At the r2SCAN ΔSCF on r2SCAN+rVV10 geometries level, an N atom (in C8H20N2OTa; bonded to 2 C and Ta) of the adsorbed product of the step O-Ta(NtBu)(NEt2)2* + H2O → O-Ta(NtBu)(NEt2)(OH)* + HNEt2 (earlier: Ta(NtBu)(NEt2)3 binds at O-H and loses NEt2 as HNEt2) on OH-terminated m-HfO2(-111) (terminal OH: 2.3 nm⁻², bridging OH: 2.3 nm⁻²) (at a coverage of 0.76/nm²) (remark: not checked against measurements; the product may have lower forms) shows a core-level N 1s binding-energy shift (relative to N bonded to 2 C and Ta in gaseous Ta(NtBu)(NEt2)3) of 0.36 eV, an initial-state part of the N 1s shift (relative to N bonded to 2 C and Ta in gaseous Ta(NtBu)(NEt2)3) of 1.18 eV and a final-state (screening) part of the N 1s shift (relative to N bonded to 2 C and Ta in gaseous Ta(NtBu)(NEt2)3) of -0.82 eV.
At the HSE06 ΔSCF level, an N atom (bonded to 4 Ga at 1.86 to 2.01 Å; 3.2 Å from the defect's centre; 3.5 Å into the GaN from the interface at the N face (000-1) of GaN) at an N vacancy (charge +3; 3.6 Å into the GaN from the interface at the N face (000-1) of GaN) in a stack of Al0.25Ga0.75N grown pseudomorphically on GaN(0001) (remark: atoms' shifts narrowly missed their lab check; one small model of the interface; the alloy is an ordered stand-in) shows a core-level N 1s binding-energy shift (relative to the mean line inside the GaN without the defect) of 1.29 eV.
According to r2SCAN ΔSCF on r2SCAN+rVV10 geometries, an N atom (bonded to H and 2 C, and to Ru of the surface; donating an H bond to O) of intact adsorbed HNEt2 on (2×2)-O_hcp/Ru(0001) at θ_O = 0.25 (at a coverage of 0.99/nm²) (remark: not checked against measurements) has a core-level N 1s binding-energy shift (relative to N bonded to H and 2 C in gaseous HNEt2, after adding the adsorbate-free surface's work function) of 0.02 eV, an initial-state part of the N 1s shift (relative to N bonded to H and 2 C in gaseous HNEt2, after adding the adsorbate-free surface's work function) of 2.79 eV and a final-state (screening) part of the N 1s shift (relative to N bonded to H and 2 C in gaseous HNEt2, after adding the adsorbate-free surface's work function) of -2.77 eV.
According to r2SCAN ΔSCF on r2SCAN+rVV10 geometries, an N atom (in a molecule with no bond to the surface; bonded to 2 C and W; one of 2 alike) of intact adsorbed W(NtBu)2(NMe2)2 on α-Al2O3 (0001) (hydroxylated, bridging OH: 15.3 nm⁻²) (at a coverage of 0.73/nm²) (remark: not checked against measurements) has a core-level N 1s binding-energy shift (relative to N bonded to 2 C and W in gaseous W(NtBu)2(NMe2)2) of -0.69 eV, an initial-state part of the N 1s shift (relative to N bonded to 2 C and W in gaseous W(NtBu)2(NMe2)2) of 0.02 eV and a final-state (screening) part of the N 1s shift (relative to N bonded to 2 C and W in gaseous W(NtBu)2(NMe2)2) of -0.71 eV.
According to HSE06 ΔSCF on r2SCAN+rVV10 geometries, an N atom (in C8H26N4Sn; bonded to H, 2 C and Sn; donating an H bond to O; N-C 1.46 Å, N-Sn 2.30 Å) of reacted Sn(NMe2)4 (turned into C8H26N4Sn (with H2 from the slab, on Ge)) on Si0.5Ge0.5(100) passivated with OH on the Si end and H on the Ge end of every dimer, switching sides from one dimer to the next in the row (at a coverage of 0.82/nm²) (remark: not checked against measurements; one random arrangement of the alloy; other products may be lower) has a core-level N 1s binding-energy shift (relative to N bonded to 2 C and Sn in gaseous Sn(NMe2)4) of 0.45 eV.
At the RPBE ΔSCF on r2SCAN+rVV10 geometries level, an N atom (in C6H18HfN3; bonded to 2 C and Hf, and to W of the surface) of the adsorbed product of the step Hf(NMe2)4 → Hf(NMe2)3* + NMe2* on W(110), with half a layer of O in threefold hollows (2×1) (coverage 0.88 per nm²) (remark: not checked against measurements; the product may have lower forms) shows a core-level N 1s binding-energy shift (relative to N bonded to 2 C and Hf in gaseous Hf(NMe2)4, after adding the adsorbate-free surface's work function) of 0.35 eV.
According to HSE06 ΔSCF, an N atom (bonded to 1 Si at 1.76 Å and 3 Ga at 1.98 to 2.04 Å; bonded to the added Si; 1.4 Å into the GaN from the interface at the Ga face (0001) of GaN) at a Ga dangling bond (backed by three N) with Si in place of the Ga (charge +1; spin moment 1 μB; 0.9 Å into the GaN from the interface at the Ga face (0001) of GaN) in a stack of SiO2 on the polar faces of GaN (remark: atoms' shifts narrowly missed their lab check; one small model of the interface; the mean of any spin-split line) has a core-level N 1s binding-energy shift (relative to the same atom without the defect) of 1.04 eV.
According to HSE06 ΔSCF on r2SCAN+rVV10 geometries, an N atom (bonded to H and 2 C; donating an H bond to O) of intact adsorbed pyrrole on hydroxylated monoclinic ZrO2(-111) surface (4.5 bridging OH/nm²) (at a coverage of 0.75/nm²) (remark: not checked against measurements) has a core-level N 1s binding-energy shift (relative to N bonded to H and 2 C in gaseous pyrrole) of -1.35 eV.
According to HSE06 ΔSCF on r2SCAN+rVV10 geometries, an N atom (in C4H13N2OSn; bonded to 2 C and Sn, and to Ga of the surface) of the adsorbed product of the step O-Sn(NMe2)3* + H2O → O-Sn(NMe2)2(OH)* + HNMe2 (earlier: Sn(NMe2)4 binds at O-H and loses NMe2 as HNMe2) on hydroxylated (010) surface of β-Ga2O3 with OH densities of 5.8 nm⁻² (terminal) and 5.8 nm⁻² (bridging) (at a coverage of 0.73/nm²) (remark: not checked against measurements; the product may have lower forms) has a core-level N 1s binding-energy shift (relative to N bonded to 2 C and Sn in gaseous Sn(NMe2)4) of 0.47 eV.
According to r2SCAN ΔSCF on r2SCAN+rVV10 geometries, an N atom (in C12H33N4Ti; bonded to 2 C and Ti; N-C 1.45 to 1.46 Å, N-Ti 1.90 Å; one of 2 alike) of reacted Ti(NEtMe)4 (turned into C12H33N4Ti (with H from the slab, on O)) on hydroxylated α-cristobalite SiO2(101) (single silanols, 4.9 OH/nm²) (at a coverage of 0.61/nm²) (remark: not checked against measurements; other products may be lower) has a core-level N 1s binding-energy shift (relative to N bonded to 2 C and Ti in gaseous Ti(NEtMe)4) of 0.30 eV.
According to HSE06 ΔSCF on r2SCAN+rVV10 geometries, an N atom (bonded to 2 C and Hf; one of 2 alike) of intact adsorbed Hf(NMe2)4 on pristine (10-10) facet of β-phase Si3N4 (at a coverage of 0.76/nm²) (remark: not checked against measurements; at best metastable, as a reacted form is lower; a bond of the surface opens) has a core-level N 1s binding-energy shift (relative to N bonded to 2 C and Hf in gaseous Hf(NMe2)4) of 1.56 eV.
At the PBEsol ΔSCF on HSE06 geometries level, an N atom (bonded to 1 H at 1.02 Å and 2 Si at 1.70 to 1.73 Å; 0.5 Å from the defect's centre; 0.1 Å into the amorphous Si3N4 from the interface) at an N dangling bond (backed by two Si) with added H (charge +2; 0.1 Å into the amorphous Si3N4 from the interface) in a stack of Si3N4 layer on the (001) surface of silicon (remark: atoms' shifts narrowly missed their lab check; one small model of the interface; includes a wider rearrangement of the stack) shows a core-level N 1s binding-energy shift (relative to the same atom without the defect) of 0.59 eV, an initial-state part of the N 1s shift (relative to the same atom without the defect) of 0.68 eV and a final-state (screening) part of the N 1s shift (relative to the same atom without the defect) of -0.09 eV.
At the PBEsol ΔSCF on HSE06 geometries level, an N atom (bonded to 4 Si at 1.82 to 2.02 Å; 4.6 Å from the defect's centre; 5.5 Å into the amorphous Si3N4 from the interface at the N face (000-1) of GaN) at an N vacancy (charge +3; 5.1 Å into the amorphous Si3N4 from the interface at the Ga face (0001) of GaN) in a stack of Si3N4 on polar GaN surfaces (remark: atoms' shifts narrowly missed their lab check; one small model of the interface; includes a wider rearrangement of the stack; a lower structure may be missing) shows a core-level N 1s binding-energy shift (relative to the same atom without the defect) of 1.83 eV, an initial-state part of the N 1s shift (relative to the same atom without the defect) of 2.25 eV and a final-state (screening) part of the N 1s shift (relative to the same atom without the defect) of -0.42 eV.
According to PBEsol ΔSCF on r2SCAN geometries, the Sr-N pair (Sr_Hf–N_O) in ordered Hf0.5Zr0.5O2 [Pc] (polar orthorhombic phase, Hf and Zr in alternate (001) planes, charge -1, on the O site with 2 Hf at 2.12 to 2.24 Å and 2 Zr at 2.15 to 2.26 Å, atom: N with 1 O at 1.53 Å, 1 Hf at 2.12 Å, 2 Zr at 2.12 to 2.37 Å and 1 Sr at 2.53 Å, part of the defect) (remark: such values missed their lab check) has a core-level N 1s binding-energy shift (relative to N on O's site at charge -1) of 2.66 eV.
According to HSE06 ΔSCF on r2SCAN+rVV10 geometries, an N atom (in C4H13N2Si; bonded to 2 C and Si, and to Ge of the surface) of the adsorbed product of the step SiH(NMe2)3 → SiH(NMe2)2* + NMe2* on bare Ge(100), with buckled dimers (p(2×2)) (coverage 0.78 per nm²) (remark: not checked against measurements; the product may have lower forms) has a core-level N 1s binding-energy shift (relative to N bonded to 2 C and Si in gaseous SiH(NMe2)3) of 0.63 eV.
At the HSE06 ΔSCF on r2SCAN geometries level, the Be-B pair (Be_i–B_Ga) in wurtzite gallium mononitride [P63mc] (charge +2, atom: N with 1 B at 1.55 Å, 1 Be at 1.86 Å and 3 Ga at 2.07 to 2.22 Å, 1.6 Å from the defect) (remark: such values missed their lab check) shows a core-level N 1s binding-energy shift (relative to the perfect crystal) of 1.64 eV.